With DFT (PBEsol), we obtain for P substituting for Al at the Σ5 (210)[001] symmetric tilt grain boundary in CsCl-type NiAl (one solute atom per 0.73 nm²) (remark: not checked against measurements) a ΔE_seg for the lowest-energy segregation site, bulk NiAl substitutional reference (negative = attractive) of -0.91 eV.
With r2SCAN meta-GGA, we obtain for manganese on Ni sites in the NiAl(110) / Si-terminated 3C-SiC(111) coincidence interface (substitutional at the most loosely packed Ni site, 1.16 nm² per solute, 10:14 supercell matching, rotation 10.9°, in-plane strain in SiC of 1.4% and -0.6%) (remark: not checked against measurements; an idealized interface, with no sites tried inside the SiC) a ΔE_seg from a substitutional site in bulk NiAl (negative = attractive) of -0.91 eV.
Calculations on Mn incorporated on an interfacial Ni lattice site in a commensurate NiAl(110)/Ru(0001) heterostructure (replacing one Ni atom 1.3 Å from the interface, one solute per 0.93 nm², 8:15 commensurate surface cells, twist angle 30°, in-plane strains of -0.2% and -2.2% in Ru) with r2SCAN meta-GGA (remark: not checked against measurements; an idealized interface, with no sites tried inside the Ru) yield a ΔE_seg from a substitutional site in bulk NiAl (negative = attractive) of -0.73 eV.
With r2SCAN meta-GGA, we obtain for substitutional Ru on the Al sublattice at the NiAl(110)/N-terminated wurtzite AlN(000-1) coincidence interface (solute on an Al site, 3.0 Å from the interface, 0.93 nm²/solute, 8:11 matched surface cells, rotated 12.4°, AlN strained by 3.7%/-2.7%) (remark: not checked against measurements; an idealized interface, with no sites tried inside the AlN) a ΔE_seg from a substitutional site in bulk NiAl (negative = attractive) of -0.34 eV.
Calculations on Cu substituting for Ni at the coincidence interface of NiAl(110) with two sheets of graphene (one solute atom per 1.04 nm², matched at 9:20 surface cells, rotated by 30°, graphene strained by 0.8% and -1.2%) with RPBE+D4 (remark: not checked against measurements; an idealized interface, with no sites tried inside the graphene) yield a ΔE_seg for the lowest-energy segregation site, bulk NiAl substitutional reference (negative = attractive) of -0.31 eV.